First-principles data

r2SCAN+rVV10 gives Rb9In4As7 (P-1) (temperature: 400) a lattice thermal conductivity κ<sub>L</sub> in the c direction at 400 K from the phonon BTE with the r2SCAN functional of 0.34 W m-1 K-1.